Simulation summary

rev-vdW-DF2 predicts that splitting of chemisorbed SiH₃Br into adsorbed SiH₃ and a bromine adatom on Si-terminated MoSi₂(112) with the tetragonal structure has a stretched Si-Br bond length in the TS geometry (bond breaking) of 2.43 Å, a TS imaginary mode frequency with a frozen slab (absolute value) of 139 1/cm, a q_Bader(ads) at the TS of -0.10 e and a ZPE correction to E_a,fwd of -0.03 eV.